- (110) orthorhombic Ba2Ca3B2C3N4 surface (Fmmm, No. 69): DFT (r2SCAN) surface energy 0.98 J/m²
- tetragonal Al2SnS4 (P43212, No. 96): r2SCAN+rVV10 energy above competing phases 47 meV/atom
- (103) tetragonal TiWFe2Os2Al2 surface (I-42d, No. 122), spin polarisation off: DFT (r2SCAN) surface energy 3.35 J/m²
- (10-10) hexagonal WPd3 surface (P63/mmc, No. 194): DFT (r2SCAN) work function 4.92 eV
- trigonal LuCuSe2 (P3m1, No. 156): DFT (r2SCAN) energy of formation -1.35 eV per atom
- (20-21) hexagonal YCuAl surface (P-62m, No. 189): DFT (r2SCAN) surface energy 1.44 J/m²
- monoclinic KBa5BiZn3Ge5O19(O2) (P21, No. 4): DFT (r2SCAN) energy of formation -2.15 eV per atom
- trigonal KCa4Hg2GaC16 (P3m1, No. 156): r2SCAN+rVV10 energy of formation -0.13 eV per atom